amorphous Si3N4, surface groups: 4.3 NH2/nm² + 4.3 NH/nm², PH3 adsorbed, 1.16 nm² supercell | ωB97M-V//r2SCAN+rVV10 (remark: not checked against measurements; one patch of a glass that a learned potential made; the slab has a lower form) | ΔE_ads for the molecularly adsorbed state (negative = stable): -0.36 eV
amorphous In-Zn-O with In:Zn = 2:1, In atom (bonded to 5 O and 1 H; to 5 O without the defect; 1.92 Å from the defect) at interstitial H (charge -1; as H on metal; nearest metals In at 1.8 Å, In at 1.9 Å, Zn at 2.9 Å, In at 3.0 Å and Zn at 3.4 Å) | HSE06 on r2SCAN geometries (remark: such values missed their lab check, which had only other elements; a learned potential made the glass; usually not the lowest form at this charge) | QCC C_Q for In-115: 67 MHz
Mo(CH2CHCH2)(CO)(ads) → Mo(CH2CHCH2)(ads) + CO(ads) on Mo(111) | harmonic transition-state theory on r2SCAN+rVV10//rev-vdW-DF2 (remark: the same calculation in rev-vdW-DF2 missed its lab check on barriers; the saddle has no imaginary mode on a rigid slab) | decadic logarithm of the forward rate coefficient in s⁻¹ at 200 °C: 12.4 | decadic logarithm of the forward rate coefficient in s⁻¹ at 300 °C: 12.5 | decadic logarithm of the forward rate coefficient in s⁻¹ at 400 °C: 12.5 | log10 of the backward rate constant in site⁻¹ s⁻¹ at 300 °C and unit coverages: 11.1
gas-phase dissociative ionization e⁻ + RuCpMe(CO) → RuCp(CO) + CH3⁺ + 2 e⁻ | B2GP-PLYP-D3(BJ)//ωB97X-D3(BJ) (remark: not checked against measurements) | 0 K thermochemical limit for the reaction: 12.38 eV
CH3N(CH)CH2CH(CH3)O* → CH3N(C)CH2CH(CH3)O* + H* on Ni(111) | rev-vdW-DF2 | d(C–H) at the transition state for the bond being cleaved: 1.43 angstrom | ν‡ (magnitude of the imaginary frequency, fixed slab): 649 1/cm | net Bader charge of the adsorbate at the transition state: -0.72 e | E_ZPE(TS) − E_ZPE(IS): -0.11 eV
gas-phase reaction SiH3(hmds) → SiH2 + SiMe3(NHSiMe3), hmds: bis(trimethylsilyl)amido | PBE0-D3(BJ) (remark: not checked against measurements) | reaction enthalpy change, ΔH_rxn (298 K): 288.7 kJ mol⁻¹ | ΔS_rxn at 298 K and 1 bar: 170 J/(mol K)
cubic platinum dialuminide (#225) | DFT (PBEsol) (remark: not checked against measurements) | Schottky formation energy per f.u. (isolated vacancies): 5.95 eV | exchange antisite (A_B + B_A) formation energy, defects far apart: 3.78 eV | Pt Frenkel defect formation energy per pair, non-interacting limit: 1.95 eV | Al Frenkel defect formation energy per pair, non-interacting limit: 2.54 eV
tetragonal moly disilicide (#139), Pt dissolved, rich conditions defined by equilibrium with the elemental solids or by vacancy formation energies falling to zero, other intermetallic or compound phases disregarded | optB86b-vdW on r2SCAN geometries (remark: not checked against measurements; may not be converged with the cell's size; this route is in doubt) | equilibrium interstitial diffusion activation energy Q in the Mo-rich limit, measured from its lowest-energy site: 5.35 eV | equilibrium interstitial diffusion activation energy Q in the Si-rich limit, measured from its lowest-energy site: 6.19 eV
the reaction SiBr4* → SiBr3* + Br* on W(110) | optB88-vdW//rev-vdW-DF2 (remark: the same calculation in rev-vdW-DF2 missed its lab check; it probably has a faster way to split; no saddle, as the path falls straight to the products; a reactant or product has no intact minimum; further bonds break past the saddle) | highest energy on the proposed pathway, relative to the vapour-phase reactant: -3.32 eV
wurtzite gallium mononitride, (V(Ga) + H(i)) complex, μ_tot(q = 0) = 2 μB, μ_tot(q = -1) = 1 μB | HISS (remark: the spin is unsure; such values missed their lab check) | spectral width of the emission at T = 0 K (e⁻ capture, initial q = 0): 0.44 eV | FWHM at 0 K of the luminescence from hole capture by a centre of charge -1: 0.42 eV
gaseous Si(tBu)Cl2, name: (tert-butyl)dichlorosilicon | ωB97M-V//ωB97X-D3(BJ) | cation relaxation energy (E_relaxed − E_neutral geometry): -1.06 eV | negative-ion energy change on relaxing from the neutral's geometry: -0.87 eV
amorphous phase of In-Ga-Zn-O with 1:1:4 cation stoichiometry, O atom (bonded to 1 Ga and 3 Zn; 3.41 Å from the defect) at an O vacancy holding two H (charge +2; as one H on metal and a hydroxyl; the missing O was bonded to 1 Ga and 2 Zn; nearest metals Ga at 1.8 Å, Zn at 1.9 Å, Zn at 2.9 Å, Ga at 3.3 Å and Zn at 3.4 Å) | HSE06 on r2SCAN geometries (remark: such values missed their lab check; a learned potential made the glass) | nuclear quadrupole coupling constant C_Q of ¹⁷O: 3.58 MHz